r2SCAN+rVV10 run on Lu2TiO5 (No. 15) (remark: doubtful) finished: electron band mass = 3.38 m0